## free-standing (010) slab of polar orthorhombic (Pca21) HfO2 with 6 cation layers, polar axis c, 2×1 cell, bare, doped with 1 Al for Hf and 1 interstitial H per 53 Å² cell, dopants in the second cation layer at the face with the higher vacuum level before doping
one-shot HSE06 on r²SCAN+rVV10 orbitals and geometries results
remark: the same calculation in r2SCAN+rVV10 missed its lab check
segregation energy E_seg relative to the slab centre (negative = favourable): -0.973 eV per Al

## T-phase (P42/nmc) ZrO2 (101) film with 6 layers of metal ions and vacuum on both sides, indexed on a 3.6 × 3.6 × 5.2 Å cell, with 2 H2O taken up on each face, doped with 1 Al for Zr and 1 interstitial H per 45 Å² cell, dopants in the second cation layer
r²SCAN on r²SCAN+rVV10 geometries results
remark: the same calculation in r2SCAN+rVV10 missed its lab check; the doped film is only metastable with the dopants in the middle
segregation energy E_seg relative to the slab centre (negative = favourable): -0.552 eV per Al